Computed values

When N incorporated on the P sublattice (N$_{P}$) (site 3 of 3) in orthorhombic Ga$_{3}$BP$_{3}$Sb [#25] (1 in 12) is calculated with optB88-vdW, the electronic DOS in a window of about ±0.4 eV centered on the Fermi energy is 0.176 states/eV per atom.

We ran DFT-PBEsol on a neutral Hf-site vacancy (V$_{Hf}$) in rhombohedral Ti$_{3}$HfCN$_{3}$ [#160] (under +4.5% of biaxial strain in the (0001) plane, 32-atom cell) and found that its electronic DOS in a window of about ±0.4 eV centered on the Fermi energy is 0.319 states/eV per atom.